Calculated properties

- interface-adjacent O vacancy for o-Hf0.5Zr0.5O2(100) on a-SiO2, 1.9 Å into the amorphous SiO2 from interface 1: r²SCAN (remark: one site in one model; the defect moves or rebonds away from this site; a nearby site is lower; a lower state of another sort isn't counted; the same calculation in HSE06 missed its lab check) transition level above valence band of orthorhombic Hf0.5Zr0.5O2 (+2/0) 1.35 eV
- interstitial H near the orthorhombic Hf0.5Zr0.5O2(100)/amorphous Al2O3 interface, 0.1 Å into the amorphous Al2O3 from interface 1, bonded to 1 O at charge +1, bonded to 2 Al at charge -1: r²SCAN (remark: one site in one model; its depth differs with its charge; the same calculation in HSE06 missed its lab check) transition level above valence band of orthorhombic Hf0.5Zr0.5O2 (+1/-1) 3.22 eV